Simulation summary

Crystal  Symmetry  Case  Functional  Calculated energy gap at the surface [eV]
monoclinic HfCu2Sr2S5(20-1)  C2/m, no. 12  terminated by a half layer of HfS2, with Cu beneath  r2SCAN  0.40
TlCl2  I41/a  (112) surface, ending in Cl over 2 Cl  r²SCAN+rVV10  2.27